DFT results

At the DFT (r2SCAN) level, ZrZnNi4 in F-43m (at 2.5 GPa) shows a lowest q = 0 optical phonon frequency ν_opt (minus sign if imaginary) of 98.46 cm-1.

According to MACE-MPA-0 (machine-learned potential), B11 TiAg in P4/nmm (+1.6% uniaxial strain along [110]) has a lowest q = 0 optical phonon frequency ν_opt (minus sign if imaginary) of 82.29 cm-1.

At the PET-OMat-S (machine-learned potential) level, rhombohedral Sn₂Si₂Ge in R3m (-0.8% uniaxial deformation along [0001]) shows a lowest q = 0 optical phonon frequency ν_opt (minus sign if imaginary) of 35.56 cm-1.

At the PET-OMat-S (machine-learned potential) level, monoclinic SnPbSSe in P2/m (-1% uniaxial deformation along [100]) shows a lowest q = 0 optical phonon frequency ν_opt (minus sign if imaginary) of -64.52 cm-1.

According to DFT (r2SCAN), Ca2Au2AsP in P3m1 (remark: doubtful) has a lowest q = 0 optical phonon frequency ν_opt (minus sign if imaginary) of 36.61 cm-1.

According to hybrid DFT (HSE06), RbLiCl2 in P4/nmm has a lowest q = 0 optical phonon frequency ν_opt (minus sign if imaginary) of 38.65 cm-1.

At the DFT (r2SCAN) level, Pb2MgS3 in P-3m1 shows a lowest q = 0 optical phonon frequency ν_opt (minus sign if imaginary) of 46.01 cm-1.

According to PET-MAD-S 1.6 (machine-learned potential), monoclinic Zr₆MoTi₂N₃ in C2/m (-3% [010] uniaxial strain, lateral dimensions fixed) has a lowest q = 0 optical phonon frequency ν_opt (minus sign if imaginary) of 85.08 cm-1.

At the DFT (r2SCAN) level, cubic CuNiMg₂ in Fm3̄m shows a lowest q = 0 optical phonon frequency ν_opt (minus sign if imaginary) of 119.3 cm-1, an electron-phonon coupling strength λ of 0.224 and an electron MFP at room temperature of 17.38 nm.

According to DFT (r2SCAN), AuPt2Zn in I-4m2 (-3% biaxial strain in the (001) plane, other dimensions held) has a lowest q = 0 optical phonon frequency ν_opt (minus sign if imaginary) of 101.5 cm-1.

According to rVV10, trigonal Nb₃ZrS₈ in P3̄m1 has a lowest q = 0 optical phonon frequency ν_opt (minus sign if imaginary) of 94.07 cm-1.

According to DFT (PBEsol), CaSc2Ru in P4/mmm has a lowest q = 0 optical phonon frequency ν_opt (minus sign if imaginary) of 77.94 cm-1.

According to DFT (r2SCAN), trigonal Be₃HgSe₃Te in P3m1 has a lowest q = 0 optical phonon frequency ν_opt (minus sign if imaginary) of 11.80 cm-1.

According to AM05, Ca2SF2 in P-3m1 (+4.5% shear strain between [0001] and [1-100]) has a lowest q = 0 optical phonon frequency ν_opt (minus sign if imaginary) of 148.7 cm-1.

According to r²SCAN+D3(BJ)-ATM, tetragonal ZrBaO₃ in I4/mcm (+3% shear, axes [110] and [001]) has a lowest q = 0 optical phonon frequency ν_opt (minus sign if imaginary) of 30.60 cm-1, an ε∞ (isotropic average) of 4.491 and a mean long-wavelength refractive index of 2.119. Measurements on unstrained ZrBaO3 (Pm-3m) find an electronic permittivity of 4.

According to DFT (LDA), Pb4HgSe2Te3 in R3m has a lowest q = 0 optical phonon frequency ν_opt (minus sign if imaginary) of 30.98 cm-1.